Calculated properties

- Pb2BiTaO6 (space group #123), P = 4 GPa: DFT (PBEsol) mean atomic volume 14.6 Å³ per atom